First-principles data

According to r2SCAN+rVV10, TaW2MoS8 in Pmm2, no. 25 has an energy of formation of -1.1 eV per atom.